Calculated properties

According to optB88-vdW, HfRu4Zn2Ge [P4/mmm] has an electronic DOS in a window of about ±0.2 eV centered on the Fermi energy of 0.975 states/eV per atom.

According to LDA (VWN), Ta$_{2}$WMo [Fm$\bar{3}$m, cubic] has an electronic DOS in a window of about ±0.2 eV centered on the Fermi energy of 0.667 states/eV per atom and an avg. Fermi velocity v$_{F}$ of 7.177 10⁵ m/s.

According to HSE06, BaLaCu$_{2}$Zn$_{2}$ [P$\bar{3}$m1, trigonal] has an electronic DOS in a window of about ±0.2 eV centered on the Fermi energy of 0.534 states/eV per atom.

At the r2SCAN level, Zr$_{2}$VC$_{3}$ [Immm, orthorhombic] shows an electronic DOS in a window of about ±0.2 eV centered on the Fermi energy of 0.354 states/eV per atom, a direction-averaged Drude plasma frequency of 4.369 eV and a ⟨ρλ⟩ (orientational average) of 12.90 10⁻¹⁶ Ω m².

According to LDA (VWN), Ti$_{3}$Mg$_{2}$ [R$\bar{3}$m, rhombohedral] has an electronic DOS in a window of about ±0.2 eV centered on the Fermi energy of 1.578 states/eV per atom, a spin polarization ratio near the Fermi energy of 1.01 % and a maximum local spin moment of 0.589 μB.

At the PBEsol level, Pt$_{3}$Si$_{2}$ [P$\bar{3}$m1, trigonal] (on the lattice of Ir3Si2) shows an electronic DOS in a window of about ±0.2 eV centered on the Fermi energy of 0.591 states/eV per atom, a direction-averaged Drude plasma frequency of 6.575 eV, a Drude ħω_p (ab-plane component) of 6.714 eV, an unscreened plasma frequency along c of 6.289 eV, a ⟨ρλ⟩ (orientational average) of 7.621 10⁻¹⁶ Ω m² and a product of resistivity and electron mean free path in the ab plane of 7.365 10⁻¹⁶ Ω m².

At the vdW-DF3-opt2 level, TiVNi [I4mm] (on the lattice of TiNbNi) shows an electronic DOS in a window of about ±0.2 eV centered on the Fermi energy of 1.052 states/eV per atom and an avg. Fermi velocity v$_{F}$ of 2.221 10⁵ m/s.

According to optB88-vdW, Pb$_{2}$GeSn [Pmm2, orthorhombic] has an electronic DOS in a window of about ±0.2 eV centered on the Fermi energy of 0.275 states/eV per atom.